DFT results

1. La2Ti2SiO9 in C2/m, Bi substituting for Ti (site 1 of 2), 1 in 4: r2SCAN lattice constant a 17.21 angstrom, length of lattice vector b 5.985 angstrom, lattice constant c 7.630 angstrom, ⟨dNN⟩ (dopant site, 6-fold coordination) 2.176 angstrom, ΔV_atom/V_atom 4.408 %
2. (110)-oriented tetragonal Y5Ag surface in P4/mmm, 10.0 Å film: BLYP vacuum work function 1.84 eV
3. Y2NiIn, film, in (110) orientation,, about 7 Å thick (on the ordered crystal's own axes), with Mg for the outermost In: PBEsol mean nearest-neighbour (NN) spacing 2.901 angstrom, thickness t measured between outermost atomic centres 4.808 angstrom, substituent–host nearest-neighbor distance in the film 3.270 angstrom
4. tetragonal Pd2AgSn in P4/mmm, neutral Ag interstitial, 32-atom cell, from the pure elements: r2SCAN (remark: doubtful: a label or description may not fit the structure that was computed) formation enthalpy 2.96 eV
5. (100)-oriented tetragonal LaNbMnGe2 surface in I-4m2, 8.1 Å film: r2SCAN mean density of states in a window of roughly ±0.2 eV centred on EF 0.566 states/eV per atom, spin polarization near EF 6.38 %, largest local magnetic moment (spin contribution) 3.564 μ_B
6. (010)-oriented orthorhombic NiSn2 surface in Pnma, 8.0 Å film: r2SCAN surface energy γ 0.83 J m-2
7. monoclinic HfAu4Hg in C2/m: AM05 V/N 18.2 Å3/atom
8. orthorhombic TaMoSe4 in Pmma, two-dimensional (2D) nanosheet, 4 layers: HSE06+D3(BJ) vacuum work function 5.70 eV
9. CaAg2Ge2 in I4/mmm: LDA mean density of states in a window of roughly ±0.2 eV centred on EF 0.298 states/eV per atom
10. (10-10)-oriented NiAs-type palladium monotelluride surface, 10.8 Å film: HSE06 mean density of states in a window of roughly ±0.2 eV centred on EF 0.393 states/eV per atom
11. tetragonal LaAu2Ge2 in I4/mmm: HSE06 mean density of states in a window of roughly ±0.4 eV centred on EF 0.224 states/eV per atom
12. Rh2NiAl in Fm-3m, Cu substituting for Ni, 1 in 8: PBEsol mean density of states in a window of roughly ±0.4 eV centred on EF 1.040 states/eV per atom, spin polarization near EF -34.76 %, net μ_spin per cell 11.92 μ_B, largest local magnetic moment (spin contribution) 0.843 μ_B
13. ScCu5 in P6/mmm, Zn substituting for Cu (6-fold site), 1 in 30: r2SCAN lattice constant a 4.857 angstrom, lattice constant c 4.035 angstrom, ⟨dNN⟩ (dopant site, 6-fold coordination) 2.474 angstrom, ΔV_atom/V_atom 0.525 %
14. (11-20)-oriented trigonal Cs3RbK2Sb2 surface in P3m1, 12.3 Å film: PBEsol electron affinity χ 2.15 eV
15. trigonal La3FeAl3Si2 in P31m, neutral La-site vacancy, 27-atom cell: HSE06 mean density of states in a window of roughly ±0.4 eV centred on EF 0.322 states/eV per atom, spin polarization near EF 18.89 %, net μ_spin per cell 7.133 μ_B, largest local magnetic moment (spin contribution) 3.010 μ_B
16. (111)-oriented cubic VRu3 surface in Pm-3m, 6.5 Å film: PET-OMat-S (machine-learned potential) surface energy γ 2.21 J m-2
17. tetragonal MgBeZn2O4 in I-42m, neutral Be antisite on the Mg site, 40-atom cell, from the pure elements: LAK (remark: doubtful: it includes the strain energy of another functional's geometry) formation enthalpy 0.56 eV
18. monoclinic Au4Ag2Cd3 in C2/m: LDA (remark: doubtful: it includes the strain energy of another functional's geometry) heat of formation -0.07 eV/atom
19. tetragonal KMnCl3 (potassium manganese chloride) in I4/mcm, neutral K-site vacancy, 30-atom cell: PBEsol calculated maximum gap around the Fermi energy 1.738 eV, calculated occupied-unoccupied gap 0.000 eV
20. tetragonal Ba2SrIn in P4/mmm, substitutional Eu impurity at the Sr site, 1 in 8: r2SCAN mean density of states in a window of roughly ±0.4 eV centred on EF 1.020 states/eV per atom, spin polarization near EF 3.48 %, net μ_spin per cell 7.725 μ_B, largest local magnetic moment (spin contribution) 7.441 μ_B
21. trigonal InSbSSe2 in P3m1: revTPSS hole effective mass (harmonic mean over directions) 0.503 mₑ
22. cubic ZrFe4Au in F-43m, substitutional Mn impurity at the Fe site, 1 in 16: r2SCAN lattice constant a 6.988 angstrom, ⟨dNN⟩ (dopant site, 6-fold coordination) 2.513 angstrom, ΔV_atom/V_atom 0.515 %
23. V2Mo, film, in (110) orientation,, about 11 Å thick: rev-vdW-DF2 vacuum work function 5.06 eV
24. monoclinic Mg2B in C2/m: r2SCAN mean density of states in a window of roughly ±0.2 eV centred on EF 0.290 states/eV per atom